* monoclinic K2PaI8 (C2/m, No. 12): r2SCAN+rVV10 DOS at the Fermi level 0.22 per eV per atom
* orthorhombic YNi5Ge3 (Pnma, No. 62): r²SCAN DOS at the Fermi level 0.45 per eV per atom